Calculated properties

With DFT (r2SCAN), we obtain for an O atom (bonded to 1 Ga and 3 Zn at 1.87 to 2.17 Å) in a-InGaZnO4 (low density, 5.53 g/cc) (defect-free quenched configuration #8) (remark: such values missed their lab check; a learned potential made the glass) a quadrupole coupling C_Q of ¹⁷O of 4.64 MHz and a field-gradient asymmetry η of 0.23. With PBEsol on r2SCAN+rVV10 geometries, we obtain for TiO2:Ga,Ta (rutile, 2 Ga_Ti + 2 Ta_Ti in 8 f.u.) (minimum-energy configuration among those examined, no residual stress, sp. gr. Cm, rutile parent-cell axes (a ≤ b)) (remark: not checked against measurements) a mean Born effective charge of Ta along a of 7.23 e, a mean Born effective charge of Ta along b of 7.23 e, a mean Born effective charge of Ta along c of 7.90 e, a mean Born effective charge of Ti along a of 5.58 e, a mean Born effective charge of Ti along b of 5.58 e and a mean Born effective charge of Ti along c of 6.73 e. With r2SCAN+rVV10, we obtain for fluorinated wurtzite ZnO(0001), with 5.6 bridging F per nm², after adsorbing 3.7 HF per nm² (1.08 nm² cell) (remark: a rebuilt layer, which a real surface needn't reach; the polar slab has an unscreened field) a mean Bader charge before the modification (lifted surface O bonded to 1 H of the added atoms) of -1.28 e, a mean Bader charge after the modification (lifted surface O bonded to 1 H of the added atoms) of -1.23 e, a mean length of the intact back bonds to Zn before the modification (lifted surface O bonded to 1 H of the added atoms) of 1.969 Å and a mean length of the intact back bonds to Zn after the modification (lifted surface O bonded to 1 H of the added atoms) of 2.052 Å. Calculations on dissociative ionization of gaseous InH(NH3) into In(NH3) + H⁺ + 2 e⁻ by electron impact with ωB97M-V//ωB97X-D3(BJ) (remark: not checked against measurements) yield a thermochemical threshold energy at 0 K of 16.05 eV. Calculations on the aqueous oxidation of the Si-H bond of Si(OH)F2-H by peracetic acid (3 further explicit waters, etchant at 1 mol/L, multistep oxidation) with DLPNO-CCSD(T)/CBS//B3LYP-D4 plus ωB97M-V/SMD solvation (remark: this method missed its lab check) yield a Gibbs energy of the reactant complex relative to the separated reactants (25 °C) of 22.9 kJ/mol, a Gibbs energy of the first transition state relative to the separated reactants (Si-O forms and H transfer, 25 °C) of 47.5 kJ/mol, a Gibbs energy of the first intermediate relative to the separated reactants (adduct, 25 °C) of 46.2 kJ/mol, a Gibbs energy of the second intermediate relative to the separated reactants (adduct, 25 °C) of 42.1 kJ/mol, a Gibbs energy of the third transition state relative to the separated reactants (Si-O forms, 25 °C) of 60.0 kJ/mol and a Gibbs energy of the third intermediate relative to the separated reactants (adduct, 25 °C) of 29.4 kJ/mol. Calculations on La,Sc-codoped polar orthorhombic (Pca2_1) HfO2 with La on 3.12% and Sc on 3.12% of the cation sites and compensating vacancies on 1.56% of the O sites (zero stress, single Hf30LaScO63 SQS cell, homogeneous polarization switching with polar and spacer layers interchanged) with r2SCAN+rVV10 (remark: not checked against measurements) yield an energy of the reversed state relative to the start, with the dopants left in place of 18.2 meV per formula unit and a spontaneous polarization (half the charge switched along c) of 48.9 μC/cm². Calculations on Y on Si's site in beta-Si3N4 (P63/m) (net spin 2 μB at charge +1 and 1 μB at charge 0) with DFT (r2SCAN) (remark: it has rearranged away from the named sites; one charge would lose its carrier to a band; such barriers missed their lab check, and real ones can be far lower) yield a classical capture barrier from the configuration-coordinate curves (hole capture at charge 0) of 0.20 eV. With PBEsol + Landauer transport, we obtain for W solute at the (11-22)[1-100] STGB in hcp Ru (on Ru sites, solute coverage 4.23 atoms/nm²) (remark: the same calculation in r2SCAN missed its lab check on pure metals' clean boundaries; may not be converged) a specific resistance added to the clean boundary's of 0.13 fΩ m², a specific resistance of 0.523 fΩ m², a mean electron reflection probability of 46.6 % and a Landauer conductance per area of 0.8917 ×10¹⁵ S/m². With optB88-vdW//rev-vdW-DF2, we obtain for the surface reaction HCN(ads) → CH(ads) + N(ads) on the Mo/N termination of β-Mo2N(001) (remark: not checked against measurements) a reaction energy (each species adsorbed separately) of -0.92 eV. With r2SCAN+rVV10, we obtain for CoCp(CO)2 adsorbed on TiN(111), with a full layer of O in the places of the next N (coverage 1.08 per nm², intact) (remark: an idealized termination) a deformation energy of the surface of 0.01 eV, a deformation energy of the adsorbate of 0.01 eV, an interaction energy of the deformed adsorbate and surface of -0.63 eV and a nonlocal dispersion term of the adsorption energy of -0.47 eV. With scalar-relativistic r2SCAN, we obtain for the K + Ni system (two neutral atoms in free space) (lowest state found, E_int/Vnn, with Vnn the nuclear repulsion energy) (remark: not checked against measurements) a screening function (1.1 Å apart) of 0.00565, a screening function (1.2 Å apart) of 0.00376, a screening function (1.3 Å apart) of 0.00243, a screening function (1.4 Å apart) of 0.00151, a screening function (1.5 Å apart) of 0.000901 and a screening function (1.6 Å apart) of 0.000516. With r2SCAN on HSE06 geometries, we obtain for a Si vacancy adjacent to Ge-site B in zinc-blende Si0.5Ge0.5 (an ordered alloy, charge -1, spin 1, about C3v symmetry, nucleus: Ge with 3 Si at 2.42 Å, with the most spin, mean of 3 alike) (remark: the ground state is unsure) a net spin on the atom (in its Voronoi cell) of 0.304 electrons.